1. Mo2Ga5 (space group P4/mbm, tetragonal): r2SCAN nearest-neighbour spacing d(Ga–Ga) 2.65 Å, dNN(Mo–Ga) 2.67 Å
2. Sc3Mg2Pd2 (space group C2/m, monoclinic): r2SCAN width of the hyperbolic frequency range 0.00 eV, average interband ε₂ between 800 and 2500 nm 39
3. ordered ScSb0.2As0.8 (space group I4/m, tetragonal): r2SCAN electric field gradient (EFG) Vzz at antimony nuclei -3.88 ×10²¹ V/m², ηQ(Sb) 0.00, size of the Sb NMR quadrupolar coupling CQ 51.0 MHz, highest pure quadrupole resonance frequency of antimony 15.3 MHz, electric field gradient (EFG) Vzz at arsenic nuclei -1.69 ×10²¹ V/m², ηQ(As) 0.32
4. Sc4RhIr2 (space group R-3m, rhombohedral): r2SCAN absorption cross section per particle volume (C_abs/V) for a small sphere immersed in water, 400 to 700 nm 18 μm²/μm³, absorption cross section per particle volume (C_abs/V) for a small sphere immersed in water, 700 to 1350 nm 4.7 μm²/μm³
5. La2NbRh4As3 (space group P-4m2, tetragonal): r2SCAN rigidity modulus 58.5 GPa, Young's modulus of elasticity 155 GPa, Poisson's ratio (μ) 0.33, density 8.90 g/cm³, K 148 GPa, universal anisotropy 0.13
6. BaYb2O4 (space group Pnma, orthorhombic): r2SCAN 5p orbital population per Ba atom (occupied states) 5.8, VBM-referenced center of mass of the occupied Ba 5p partial DOS -11.51 eV, 5d orbital population per Yb atom (occupied states) 1.2, VBM-referenced center of mass of the occupied Yb 5d partial DOS -2.97 eV, 4f orbital population per Yb atom (occupied states) 13.1, VBM-referenced center of mass of the occupied Yb 4f partial DOS -1.61 eV
7. Ti5Si2P (space group I4/mcm, tetragonal): r2SCAN 3d orbital population per Ti atom (occupied states) 3.0, barycentre of the filled part of the Ti 3d band referenced to the Fermi energy -1.45 eV, 3p orbital population per Si atom (occupied states) 3.1, barycentre of the filled part of the Si 3p band referenced to the Fermi energy -3.21 eV, 3p orbital population per P atom (occupied states) 3.9, barycentre of the filled part of the P 3p band referenced to the Fermi energy -3.95 eV
8. Li2NpN2 (space group P-3m1): r2SCAN ratio of bulk to shear moduli (K/G) 1.57, compressional wave velocity 5.33 km/s, vt 3.13 km/s, average elastic wave velocity vm 3.47 km/s, θ_Debye 455 K, minimal lattice thermal conductivity (k_min) 1.3 W/mK
9. InCrTe2 (space group R3m, rhombohedral): r2SCAN+rVV10 average volume per atom 27 Å3/atom
10. SrCoF4 (space group I41/a): r2SCAN+U 3d orbital population per Co atom (occupied states) 7.1, VBM-referenced center of mass of the occupied Co 3d partial DOS -2.15 eV, 2p orbital population per F atom (occupied states) 5.8, VBM-referenced center of mass of the occupied F 2p partial DOS -3.43 eV
11. BaNi2(AsO4)2 (space group R-3, rhombohedral): r2SCAN+U antiferromagnetic transition temperature 13 K, mean-field ordering temperature 28 K, θCW -6.6 K, total magnon bandwidth W_mag 9.2 meV, maximum magnon propagation speed 3.5 km/s [observed: Néel temperature 18.7 K (elastic neutron scattering)]
12. NiRh2Sn4 (space group R-3m, rhombohedral): r2SCAN ⟨V_Bader⟩(Ni) 14.3 Å3, ⟨V_Bader⟩(Rh) 20.1 Å3, ⟨V_Bader⟩(Sn) 20.5 Å3
13. LaMgSi (space group Pnma, orthorhombic): r2SCAN (ρλ)_max (worst transport axis) 40.8 ×10⁻¹⁶ Ω m²
14. RhPd14Cu (space group Amm2, orthorhombic): r2SCAN average QTAIM charge of Rh 0.09 e, average QTAIM charge of Pd -0.03 e, average QTAIM charge of Cu 0.30 e
15. AgGeTe4 (space group P2_1/m, monoclinic): r2SCAN+rVV10 electric field gradient (EFG) Vzz at silver nuclei 4.69 ×10²¹ V/m², ηQ(Ag) 0.98, electric field gradient (EFG) Vzz at germanium nuclei -5.05 ×10²¹ V/m², ηQ(Ge) 0.26, size of the Ge NMR quadrupolar coupling CQ 23.9 MHz, highest pure quadrupole resonance frequency of germanium 3.96 MHz
16. SrAgGaF6 (space group P-31c, trigonal): r2SCAN rigidity modulus 16.0 GPa, Young's modulus of elasticity 43.1 GPa, Poisson's ratio (μ) 0.35, density 4.81 g/cm³, K 33.7 GPa, universal anisotropy 1.9
17. SrCa8Pd6 (space group R-3, rhombohedral): r2SCAN 4d orbital population per Pd atom (occupied states) 9.7, barycentre of the filled part of the Pd 4d band referenced to the Fermi energy -2.83 eV
18. C6H6CuN2O4 (space group C2/c, monoclinic): r2SCAN+rVV10 shifted to the HSE06 gap n(589 nm) at 34° from c 1.64, refractive index at 589 nm for light polarized at 29° to a 1.82, RI at 589 nm (along b) 1.82
19. LiCaPdF6 (space group P4_2nm, tetragonal): r2SCAN shifted to the HSE06 gap n(0) 1.60, electronic contribution to the dielectric constant 2.55, real part of the complex refractive index at 589 nm 1.62, long-wavelength Δn 0.027, birefringence at a wavelength of 589 nm 0.032, direct absorption edge (α = 1 μm⁻¹) 2.70 eV
20. Cs3Bi(PO4)2 (space group P-3m1): r2SCAN energy separation between the two highest valence bands 0.00 eV
21. Cs3KPo2 (space group P-4m2): r2SCAN+rVV10 E_f -1.1 eV/atom
22. Cr2FeC2 (space group Cmcm): r2SCAN average QTAIM charge of Cr 1.04 e, average QTAIM charge of Fe 0.74 e, average QTAIM charge of C -1.42 e
23. CaMg6Ga2 (space group P4/mmm, tetragonal): r2SCAN width of the hyperbolic frequency range 0.00 eV, average interband ε₂ between 800 and 2500 nm 50
24. Al2Te5 (space group C2/m): r2SCAN+rVV10 stiffness coefficient c11 24.9 GPa, stiffness coefficient c12 9.4 GPa, stiffness coefficient c13 9.8 GPa, stiffness coefficient c22 71.1 GPa, stiffness coefficient c23 14.6 GPa, stiffness coefficient c33 33.0 GPa